First-principles data

With r2SCAN meta-GGA, we obtain for ordered ZnSn$_{0.5}$Ge$_{0.5}$N$_{2}$ (I$\bar{4}$) a G-modulus of 83 GPa and a Young's modulus (Y) of 215 GPa.
Calculations on Cs2LiMnO4 (Cmc21) with r2SCAN+U yield a G-modulus of 13 GPa and a Young's modulus (Y) of 34 GPa.
With r2SCAN meta-GGA, we obtain for lithium titanium sulfide (LiTi$_{2}$S$_{4}$) (C2/m) a G-modulus of 35 GPa and a Young's modulus (Y) of 86 GPa.
With r2SCAN meta-GGA, we obtain for barium palladium silicide (Ba$_{2}$PdSi$_{3}$) (Fmmm) a G-modulus of 35 GPa and a Young's modulus (Y) of 88 GPa.
Calculations on Na$_{2}$CdSiO$_{4}$ (I$\bar{4}$2m) with r2SCAN meta-GGA yield a G-modulus of 31 GPa and a Young's modulus (Y) of 82 GPa.
Calculations on orthorhombic ErRu2IrB2 (Cmmm) with r2SCAN meta-GGA yield a G-modulus of 129 GPa and a Young's modulus (Y) of 331 GPa.
With r2SCAN meta-GGA, we obtain for Mg3Se2S (P-3m1) a G-modulus of 49 GPa and a Young's modulus (Y) of 120 GPa.
Calculations on scandium disilicide (Cmcm) with r2SCAN meta-GGA yield a G-modulus of 74 GPa and a Young's modulus (Y) of 176 GPa.